Simulation summary

With r²SCAN, we obtain for LiRbSO (space group P3m1) a calculated E_g^dir of 1.063 eV.
With RPBE, we obtain for NbK3O8 (space group I-42m) (biaxially strained by +3.6% in the (100) plane) a calculated E_g^dir of 2.980 eV.
Calculations on BaCl2 (space group Pnma) (biaxially strained by -2.25% in the (100) plane) with LDA yield a calculated E_g^dir of 4.569 eV.
With LDA, we obtain for α-NaS (space group P-62m) (biaxially strained by -2% in the (0001) plane) a calculated E_g^dir of 1.415 eV.
Calculations on VTaO5 (space group I4mm) with LAK yield a calculated E_g^dir of 0.544 eV.
With HSE06, we obtain for HfGeTi2O8 (space group Pmm2) (biaxially strained by -3% in the (001) plane) a calculated E_g^dir of 4.657 eV.
Calculations on PbSe (space group F-43m) with GW (G₀W₀@PBEsol) yield a calculated E_g^dir of 1.590 eV. Experiment gives PbSe (rocksalt, Fm-3m) a smallest direct gap of 0.29 eV (300 K).
Calculations on GaScP2O8 (space group P-4) with PBE yield a calculated E_g^dir of 5.033 eV.